First-principles data

1. trigonal ordered Cd0.75Zn0.25S0.5Te0.5(11-20) (P3m1), 8.5 Å slab: DFT (PBEsol) electron affinity (EA) 3.97 eV
2. MgZnO2 (P-4m2), (100) surface, 11.3 Å film: HISS electron affinity (EA) 2.76 eV